Simulation summary

| formula | case | method | remark | log10 of the net rate per site in s⁻¹, ignoring competing reactions (150 °C) | log10 of the net rate per site in s⁻¹, ignoring competing reactions (250 °C) | log10 of the net rate per site in s⁻¹, ignoring competing reactions (350 °C) |
|---|---|---|---|---|---|---|
| a-HfO2 (6.7 OH/nm²) | reaction [C3H7O]* + Hf(NMe2)4 → NMe2* + [C3H7O]Hf(NMe2)3 (Hf(NMe2)4 = tetrakis(dimethylamido)hafnium) at a full inhibitor layer of isopropanol (bound by iPrOH + OH* → C3H7O* + H2O; 5.0 per nm²), 1.19 nm² surface unit cell, gas-phase pressure of 10 Pa | transition-state theory on optB88-vdW//r2SCAN+rVV10 | not checked against measurements; from a constrained structure, not a true saddle; one patch of a glass that a learned potential made; the separated products may be too high; the top may be a constrained point on the way into the layer; with estimated vibrations | -28.7 | -24.7 | -21.9 |